Computed values

LuZrRu$_{2}$ in Fm$\bar{3}$m was studied in rSCAN (remark: doubtful: it includes the strain energy of another functional's geometry), where its energy of mixing from LuRu and ZrRu in the Pm-3m structure equals -40.09 meV/atom.